Within r²SCAN ΔSCF, a Ga atom (with a share of the trapped electrons; neighbours O at 1.89, 1.90 and 1.93 Å; nearest metal In at 2.76 Å; 2.39 Å from the defect) at interstitial H (charge -1; as a hydroxyl; nearest metals Ga at 2.4 Å, Zn at 2.4 Å, Ga at 2.5 Å, Ga at 2.5 Å and In at 2.8 Å) in amorphous 1:4:1 indium-gallium-zinc oxide (remark: not checked against measurements; a learned potential made the glass; metals trap two of the electrons, and in HSE06 such forms are almost never as stable as charge +1; without the cell's charged background, about 0.2 eV higher per unit of positive charge) is found to have a Ga 2p BE shift vs. mean Ga BE of the defect-free film of -0.34 eV.
Within LAK ΔSCF on r²SCAN geometries, a Ga atom (neighbours O at 1.87, 1.91, 1.91 and 1.95 Å; H at 1.74 Å; nearest metal Ga at 2.76 Å; 1.74 Å from the defect) at an O vacancy with two H 4.2 and 7.2 Å away (charge +2; as one H on metal and a hydroxyl; the missing O was bonded to 3 Ga; the metals nearest to the vacant site are Ga at 1.9 Å, Ga at 2.2 Å, Ga at 2.3 Å, Ga at 3.0 Å and Ga at 3.0 Å) in amorphous In-Ga oxide (In:Ga = 1:5) (remark: not checked against measurements; a learned potential made the glass; without the cell's charged background, about 0.2 eV higher per unit of positive charge) is found to have a Ga 2p BE shift vs. mean Ga BE of the defect-free film of 0.08 eV.
A Ga atom (neighbours O at 1.80, 1.91, 1.98, 2.03 and 2.09 Å; nearest metal Ga at 2.99 Å; 2.48 Å from the defect) at interstitial H (charge +1; as a hydroxyl; nearest metals Zn at 2.5 Å, Ga at 2.5 Å, Zn at 2.5 Å, Zn at 2.6 Å and Ga at 2.8 Å) in amorphous Ga-Zn oxide (Ga:Zn = 1:1) was studied in HSE06 ΔSCF on r²SCAN geometries (remark: not checked against measurements; a learned potential made the glass; includes a lasting rearrangement of the glass; without the cell's charged background, about 0.2 eV higher per unit of positive charge), where its Ga 2p BE shift vs. mean Ga BE of the defect-free film equals 0.35 eV.
A Ga atom (neighbours O at 1.80, 1.81 and 1.86 Å; H at 1.61 Å; nearest metal Ga at 3.04 Å; 1.61 Å from the defect) at an O vacancy holding one H (charge +1; as H on metal; the missing O was bonded to 3 Ga; nearest metals Ga at 1.7 Å, Ga at 2.1 Å, Ga at 3.0 Å, Ga at 3.0 Å and Zn at 3.1 Å) in non-crystalline Ga-Zn oxide of metal composition Ga:Zn = 2:1 was studied in LAK ΔSCF on r²SCAN geometries (remark: not checked against measurements; a learned potential made the glass; without the cell's charged background, about 0.2 eV higher per unit of positive charge), where its Ga 2p BE shift vs. mean Ga BE of the defect-free film equals 0.18 eV.